Simulation summary

TiN(111) slab capped by a complete O plane in place of the next N plane, with one O–H bond per three capping O atoms, surface Ti atom (bonded to 3 O, and to 2 F of the adsorbate; 1.0 Å above the adsorbate-free surface's top heavy atom) beside reacted F2 (split into 2 × F (on Ti)), coverage 1.08 per nm² / PBEsol ΔSCF on r2SCAN+rVV10 geometries (remark: its lab check passed, but had no case like this; an idealized termination; other products may be lower) / titanium 2p3/2 core-electron binding energy shift (ΔCEBE) from the same level in the substrate 1.56 eV
clean C54-TiSi2(001) slab, surface Ti atom (bonded to 7 Si, and to F of the adsorbate; level with the adsorbate-free surface's top heavy atom) beside intact adsorbed SiF4, coverage 0.64 per nm² / PBEsol ΔSCF on r2SCAN+rVV10 geometries (remark: its lab check passed, but had no case like this; the thin slab distorts; the surface is metastable, as it has a lower form; a bond of the surface opens) / titanium 2p3/2 core-electron binding energy shift (ΔCEBE) from the same level in the substrate 0.73 eV